Formula	Method	Remark	Activation energy from the adsorbed reactant [eV]
reaction Ti(HI)N* → TiN* + HI* on N/Ti-terminated TiN(100)	r²SCAN+rVV10//rev-vdW-DF2	the same calculation in rev-vdW-DF2 missed its lab check; the top lies below the separated reactants or products	0.38